Computed values

NaBa2Cu3S5 (space group C2/m)
functional: r2SCAN
minimum frequency of the Γ-point optical and cell-doubling zone-boundary phonons (r2SCAN): 27 cm^-1

BaS7 (space group C2), element: Ba
functional: r2SCAN
minimum frequency of the Γ-point optical and cell-doubling zone-boundary phonons (r2SCAN): 17 cm^-1

BaCu$_{3}$S$_{3}$ (space group No. 223), element: Ba
functional: r2SCAN
minimum frequency of the Γ-point optical and cell-doubling zone-boundary phonons (r2SCAN): 6 cm^-1